DFT results

Within DFT-HSE06, strontium tin oxide (SrSn<sub>2</sub>O<sub>5</sub>) (Pbam, #55) is found to have a BTE-calculated κ<sub>latt</sub> in the direction of easiest heat flow at 300 K (DFT-HSE06) of 6.66 W/(m K). cadmium zinc telluride (Cd<sub>4</sub>ZnTe<sub>5</sub>) (R3m, #160) was studied in DFT-HSE06, where its BTE-calculated κ<sub>latt</sub> in the direction of easiest heat flow at 300 K (DFT-HSE06) equals 4.66 W/(m K). Al4B6O15 (R3) (temperature: 300) was studied in DFT-HSE06, where its BTE-calculated κ<sub>latt</sub> in the direction of easiest heat flow at 300 K (DFT-HSE06) equals 22.70 W/(m K), its mean phonon thermal conductivity κ<sub>ph</sub> at 300 K for isotopically pure material (Boltzmann transport, HSE06) equals 14.38 W/(m K), its fraction of the scattering of heat-carrying phonons arising from four-phonon (4ph) processes in an HSE06 Boltzmann transport calculation at 300 K equals 5.6 %, its phonon mean free path at 50% cumulative lattice thermal conductivity at 300 K (BTE, HSE06) equals 78.4 nm, its a-axis lattice thermal conductivity at 300 K (BTE, HSE06) equals 10.14 W/(m K) and its HSE06 phonon thermal conductivity in the b direction at 300 K from Boltzmann transport theory equals 10.14 W/(m K). Ni2GeO4 (Fd-3m) (temperature: 300) was studied in DFT-HSE06 (remark: without scattering by spins), where its BTE-calculated κ<sub>latt</sub> in the direction of easiest heat flow at 300 K (DFT-HSE06) equals 34.67 W/(m K), its mean phonon thermal conductivity κ<sub>ph</sub> at 300 K for isotopically pure material (Boltzmann transport, HSE06) equals 35.74 W/(m K), its a-axis lattice thermal conductivity at 300 K (BTE, HSE06) equals 34.67 W/(m K), its HSE06 phonon thermal conductivity in the b direction at 300 K from Boltzmann transport theory equals 34.67 W/(m K) and its c-axis lattice thermal conductivity at 300 K from the Boltzmann transport equation with HSE06 equals 34.67 W/(m K). Rb2HgSnTe4 (I-42m) was studied in DFT-HSE06, where its BTE-calculated κ<sub>latt</sub> in the direction of easiest heat flow at 300 K (DFT-HSE06) equals 0.89 W/(m K). Within DFT-HSE06, BeCdGe<sub>2</sub>P<sub>4</sub> (I-4, #82) is found to have a BTE-calculated κ<sub>latt</sub> in the direction of easiest heat flow at 300 K (DFT-HSE06) of 22.85 W/(m K). stannite Cu2CdSiTe4 (I-42m) was studied in DFT-HSE06, where its BTE-calculated κ<sub>latt</sub> in the direction of easiest heat flow at 300 K (DFT-HSE06) equals 4.97 W/(m K) and its HSE06 isotope effect P = κ<sub>pure</sub>/κ<sub>nat</sub> − 1 on the lattice thermal conductivity at 300 K equals 1.7 %. Within DFT-HSE06, indium rhodium fluoride (InRhF<sub>6</sub>) (R-3, #148) is found to have a BTE-calculated κ<sub>latt</sub> in the direction of easiest heat flow at 300 K (DFT-HSE06) of 10.72 W/(m K). Y3GaO6 (Cmc21) was studied in DFT-HSE06, where its BTE-calculated κ<sub>latt</sub> in the direction of easiest heat flow at 300 K (DFT-HSE06) equals 6.22 W/(m K). Within DFT-HSE06, cadmium sulfide (P6<sub>3</sub>mc, #186) is found to have a BTE-calculated κ<sub>latt</sub> in the direction of easiest heat flow at 300 K (DFT-HSE06) of 13.15 W/(m K). YGaTeO6 (P-31c) (temperature: 300) was studied in DFT-HSE06, where its BTE-calculated κ<sub>latt</sub> in the direction of easiest heat flow at 300 K (DFT-HSE06) equals 11.61 W/(m K), its mean phonon thermal conductivity κ<sub>ph</sub> at 300 K for isotopically pure material (Boltzmann transport, HSE06) equals 10.74 W/(m K), its fraction of the scattering of heat-carrying phonons arising from four-phonon (4ph) processes in an HSE06 Boltzmann transport calculation at 300 K equals 2.7 %, its phonon mean free path at 50% cumulative lattice thermal conductivity at 300 K (BTE, HSE06) equals 51.3 nm, its a-axis lattice thermal conductivity at 300 K (BTE, HSE06) equals 11.61 W/(m K) and its HSE06 phonon thermal conductivity in the b direction at 300 K from Boltzmann transport theory equals 11.61 W/(m K). Ga2Te3 (Cc) was studied in DFT-HSE06, where its BTE-calculated κ<sub>latt</sub> in the direction of easiest heat flow at 300 K (DFT-HSE06) equals 3.55 W/(m K). zinc-blende GeSi was studied in DFT-HSE06, where its BTE-calculated κ<sub>latt</sub> in the direction of easiest heat flow at 300 K (DFT-HSE06) equals 136.17 W/(m K). magnesium cadmium sulfide (Mg<sub>4</sub>CdS<sub>5</sub>) (I-4m2, #119) was studied in DFT-HSE06, where its BTE-calculated κ<sub>latt</sub> in the direction of easiest heat flow at 300 K (DFT-HSE06) equals 15.72 W/(m K). gadolinium zirconium oxide (Gd<sub>2</sub>ZrO<sub>5</sub>) (Cmcm, #63) (temperature: 300) was studied in DFT-HSE06 (remark: without scattering by spins), where its BTE-calculated κ<sub>latt</sub> in the direction of easiest heat flow at 300 K (DFT-HSE06) equals 11.35 W/(m K), its mean phonon thermal conductivity κ<sub>ph</sub> at 300 K for isotopically pure material (Boltzmann transport, HSE06) equals 9.52 W/(m K), its a-axis lattice thermal conductivity at 300 K (BTE, HSE06) equals 9.99 W/(m K), its HSE06 phonon thermal conductivity in the b direction at 300 K from Boltzmann transport theory equals 7.04 W/(m K) and its c-axis lattice thermal conductivity at 300 K from the Boltzmann transport equation with HSE06 equals 11.35 W/(m K). zinc-blende CdTe (F-43m) (temperature: 300) was studied in DFT-HSE06, where its BTE-calculated κ<sub>latt</sub> in the direction of easiest heat flow at 300 K (DFT-HSE06) equals 6.83 W/(m K), its mean phonon thermal conductivity κ<sub>ph</sub> at 300 K for isotopically pure material (Boltzmann transport, HSE06) equals 6.95 W/(m K), its fraction of the scattering of heat-carrying phonons arising from four-phonon (4ph) processes in an HSE06 Boltzmann transport calculation at 300 K equals 23.7 %, its phonon mean free path at 50% cumulative lattice thermal conductivity at 300 K (BTE, HSE06) equals 187.5 nm, its a-axis lattice thermal conductivity at 300 K (BTE, HSE06) equals 6.83 W/(m K) and its HSE06 phonon thermal conductivity in the b direction at 300 K from Boltzmann transport theory equals 6.83 W/(m K). In the lab, it shows a thermal conductivity of 5.85 W/(m K) (sphalerite, 300 K). Within DFT-HSE06, iron arsenide (FeAs<sub>4</sub>) (P2<sub>1</sub>/c, #14) (temperature: 300) is found to have a BTE-calculated κ<sub>latt</sub> in the direction of easiest heat flow at 300 K (DFT-HSE06) of 15.56 W/(m K), a mean phonon thermal conductivity κ<sub>ph</sub> at 300 K for isotopically pure material (Boltzmann transport, HSE06) of 14.44 W/(m K), a fraction of the scattering of heat-carrying phonons arising from four-phonon (4ph) processes in an HSE06 Boltzmann transport calculation at 300 K of 2.0 %, a phonon mean free path at 50% cumulative lattice thermal conductivity at 300 K (BTE, HSE06) of 121.9 nm, an a-axis lattice thermal conductivity at 300 K (BTE, HSE06) of 15.56 W/(m K) and a HSE06 phonon thermal conductivity in the b direction at 300 K from Boltzmann transport theory of 13.31 W/(m K). Within DFT-HSE06, Al<sub>11</sub>O<sub>15</sub>N (P1, #1) is found to have a BTE-calculated κ<sub>latt</sub> in the direction of easiest heat flow at 300 K (DFT-HSE06) of 29.90 W/(m K). cadmium beryllium sulfide (Cd<sub>3</sub>BeS<sub>4</sub>) (I-42m, #121) was studied in DFT-HSE06, where its BTE-calculated κ<sub>latt</sub> in the direction of easiest heat flow at 300 K (DFT-HSE06) equals 7.66 W/(m K). Within DFT-HSE06, CuInTe2 (I-42d) (temperature: 300) is found to have a BTE-calculated κ<sub>latt</sub> in the direction of easiest heat flow at 300 K (DFT-HSE06) of 7.01 W/(m K), a mean phonon thermal conductivity κ<sub>ph</sub> at 300 K for isotopically pure material (Boltzmann transport, HSE06) of 6.94 W/(m K), a fraction of the scattering of heat-carrying phonons arising from four-phonon (4ph) processes in an HSE06 Boltzmann transport calculation at 300 K of 16.2 %, a phonon mean free path at 50% cumulative lattice thermal conductivity at 300 K (BTE, HSE06) of 127.4 nm, an a-axis lattice thermal conductivity at 300 K (BTE, HSE06) of 6.80 W/(m K) and a HSE06 phonon thermal conductivity in the b direction at 300 K from Boltzmann transport theory of 6.80 W/(m K). Experiment gives it a thermal conductivity of 4.9 W/(m K) (chalcopyrite, 300 K). Within DFT-HSE06, cobalt aluminum oxide (CoAl<sub>3</sub>O<sub>6</sub>) (R3, #146) is found to have a BTE-calculated κ<sub>latt</sub> in the direction of easiest heat flow at 300 K (DFT-HSE06) of 38.12 W/(m K) and a HSE06 isotope effect P = κ<sub>pure</sub>/κ<sub>nat</sub> − 1 on the lattice thermal conductivity at 300 K of 0.09 %. AgCdInSe3 (Cm) (temperature: 300) was studied in DFT-HSE06, where its BTE-calculated κ<sub>latt</sub> in the direction of easiest heat flow at 300 K (DFT-HSE06) equals 2.08 W/(m K), its mean phonon thermal conductivity κ<sub>ph</sub> at 300 K for isotopically pure material (Boltzmann transport, HSE06) equals 1.95 W/(m K), its fraction of the scattering of heat-carrying phonons arising from four-phonon (4ph) processes in an HSE06 Boltzmann transport calculation at 300 K equals 33.1 %, its phonon mean free path at 50% cumulative lattice thermal conductivity at 300 K (BTE, HSE06) equals 89.4 nm, its a-axis lattice thermal conductivity at 300 K (BTE, HSE06) equals 1.79 W/(m K) and its HSE06 phonon thermal conductivity in the b direction at 300 K from Boltzmann transport theory equals 2.08 W/(m K). BaW<sub>2</sub>O<sub>4</sub>(PO<sub>4</sub>)<sub>2</sub> (P2<sub>1</sub>/c, #14) (temperature: 300) was studied in DFT-HSE06, where its BTE-calculated κ<sub>latt</sub> in the direction of easiest heat flow at 300 K (DFT-HSE06) equals 4.10 W/(m K), its mean phonon thermal conductivity κ<sub>ph</sub> at 300 K for isotopically pure material (Boltzmann transport, HSE06) equals 2.58 W/(m K), its fraction of the scattering of heat-carrying phonons arising from four-phonon (4ph) processes in an HSE06 Boltzmann transport calculation at 300 K equals 11.9 %, its phonon mean free path at 50% cumulative lattice thermal conductivity at 300 K (BTE, HSE06) equals 15.0 nm, its a-axis lattice thermal conductivity at 300 K (BTE, HSE06) equals 4.01 W/(m K) and its HSE06 phonon thermal conductivity in the b direction at 300 K from Boltzmann transport theory equals 1.78 W/(m K). Within DFT-HSE06, magnesium aluminum oxide (MgAl<sub>10</sub>O<sub>16</sub>) (R3m, #160) is found to have a BTE-calculated κ<sub>latt</sub> in the direction of easiest heat flow at 300 K (DFT-HSE06) of 25.72 W/(m K) and a HSE06 isotope effect P = κ<sub>pure</sub>/κ<sub>nat</sub> − 1 on the lattice thermal conductivity at 300 K of 0.25 %.